Computed values

Formula & Symmetry & Theory & Net moment [μB/atom] \\
\hline
Pt$_{2}$Ga$_{2}$Sn & P-3m1, #164 & DFT-PBEsol & 0.00 \\
lutetium disilicate (Lu$_{2}$Si$_{2}$O$_{7}$) & C2/m, #12 & DFT-PBEsol & 0.00 \\
Mg6Pd & I4/mmm & DFT-PBE & 0.00 \\
PbSnTe$_{2}$ & R-3m, #166 & r2SCAN+rVV10 & 0.00 \\
Ba2NbN3 & Cmc21 & r2SCAN+rVV10 & 0.00 \\
TaPt$_{3}$ & Pmmn, #59 & DFT-r2SCAN & 0.00 \\
Cu$_{2}$ThTe$_{3}$ & Cmcm, #63 & r2SCAN+rVV10 & 0.00 \\
KCu$_{2}$Se$_{2}$ & I4/mmm, #139 & DFT-r2SCAN & 0.00 \\
TlLu(SO$_{4}$)$_{2}$ & R-3, #148 & r2SCAN+rVV10 & 0.00 \\
2H-WTe2 & P63/mmc & r2SCAN+D4 & 0.00 \\
ordered Zr$_{0.75}$Ti$_{0.25}$O$_{2}$ & Pc, #7 & DFT-r2SCAN & 0.00 \\
Mo$_{2}$OsB$_{2}$ & Pnnm, #58 & DFT-r2SCAN & 0.00 \\
Ba$_{2}$PbWO$_{6}$ & C2/m, #12 & DFT-HSE06 & 0.00 \\
NaSrP & P-62m, #189 & DFT-r2SCAN & 0.00 \\
Pt5AgP & P4/mmm & DFT-r2SCAN & 0.00 \\
RuSbAs & Pmn2$_{1}$, #31 & DFT-r2SCAN & 0.00 \\
K$_{3}$Cd$_{16}$ & P4/nnc, #126 & DFT-r2SCAN & 0.00 \\
AgBr$_{2}$ & C2/m, #12 & DFT (LDA) & 0.00 \\
Tl$_{3}$SbS$_{3}$ & R3m, #160 & DFT-r2SCAN & 0.00 \\
Li$_{7}$Ag$_{2}$As$_{3}$ & I-4m2, #119 & DFT-HSE06 & 0.00 \\
ZnB2O4 & C2 & r2SCAN+D4 & 0.00 \\
Na$_{2}$PtS$_{2}$ & Cmc2$_{1}$, #36 & DFT-r2SCAN & 0.00 \\
PdPtZn$_{6}$ & P4/mmm, #123 & DFT-r2SCAN & 0.00 \\
Y$_{2}$Os$_{3}$Be & R-3m, #166 & DFT-r2SCAN & 0.00 \\
BiCl$_{2}$F & P2$_{1}$/m, #11 & r2SCAN+rVV10 & 0.00 \\
RaBe2O3 & P-62m & DFT-r2SCAN & 0.00 \\
NaLu2CuO4 & P-3m1 & DFT-r2SCAN & 0.00 \\
CdNiF$_{6}$ & P312, #149 & r2SCAN+U & 0.00 \\
KTlBr$_{2}$ & P4/mmm, #123 & DFT (LDA) & 0.00 \\
NaIr(HF2)2F2 & C2/m & DFT-r2SCAN & 0.00 \\
CaLa$_{2}$ThAs$_{4}$ & P4/mmm, #123 & DFT-r2SCAN & 0.00 \\
YTiNbO6 & Cm & DFT-r2SCAN & 0.00 \\